{"compound": "H2O2* → OOH* + H* on Mo(110) precovered with 8.9 Cl/nm²", "system": "1.12 nm² cell", "method": "RPBE//rev-vdW-DF2", "remark": "an adsorbed state may be short-lived; only a state on top of the layer, and a chemisorbed one may have been missed; only an estimate, as no saddle converged; a reactant or product has no intact minimum; the reactant is unbound in this method, so this means little", "activation barrier from the adsorbed reactant [eV]": 1.64}
{"compound": "Rh(CH2CHCH2)3* → Rh(CH2CHCH2)2* + CH2CHCH2* on Rh(111) with 3.2 CH2CHCH2/nm² preadsorbed", "system": "1.57 nm² cell", "method": "r2SCAN+rVV10//rev-vdW-DF2", "remark": "the same calculation in rev-vdW-DF2 missed its lab check on clean surfaces' barriers; only an estimate, as no saddle converged; the slab's lower magnetic state isn't used", "activation barrier from the adsorbed reactant [eV]": 0.73, "energy of the transition state relative to the gas-phase reactant [eV]": 0.21}
{"compound": "the reaction Ir(EtCp)(chd)* → Ir(cyclo[CH2CHCHCHCHCH])(EtCp)* + H* on Ir(211) precovered with 7.7 O per nm²", "system": "1.82 nm² cell, chd: 1,3-cyclohexadiene", "method": "optB88-vdW//rev-vdW-DF2", "remark": "the same calculation in rev-vdW-DF2 missed its lab check on clean surfaces' barriers; an adsorbate's ring lies on the surface, and has nearly left its metal; a lower path may have been missed", "activation barrier from the adsorbed reactant [eV]": 0.17}
{"compound": "conversion of adsorbed CH3OH to adsorbed CH3O plus adsorbed hydrogen on Ru(0001) covered beforehand by 0.6 p-cymene per nm²", "system": "1.59 nm² cell, cymene: p-cymene", "method": "RPBE//rev-vdW-DF2", "activation barrier from the adsorbed reactant [eV]": 0.76, "reverse activation barrier from the separately adsorbed products [eV]": 1.17}
{"compound": "the reaction CoCl2* → CoCl* + Cl* on Si-terminated CoSi2(111) precovered with 16.1 Si per nm²", "system": "1.12 nm² cell", "method": "rev-vdW-DF2", "remark": "this method missed its lab check on clean surfaces' barriers; it may split as it lands", "activation barrier from the adsorbed reactant [eV]": 0.78}
{"compound": "reaction Ni(cyclo[C(CHCH3)CHCHCHCH])(EtCp)* → Ni(EtCp)* + cyclo[C(CHCH3)CHCHCHCH]* on Al-terminated NiAl(100)", "method": "optB88-vdW//rev-vdW-DF2", "remark": "the same calculation in rev-vdW-DF2 missed its lab check; a bond is so stretched that an adsorbate may be little more than its pieces", "activation barrier from the adsorbed reactant [eV]": 0.62}